First-principles data

Crystal  Space group  Theory  Calculated energy gap between occupied and unoccupied states [eV]
TiVO4  Pca21  DFT (PBEsol)  0.000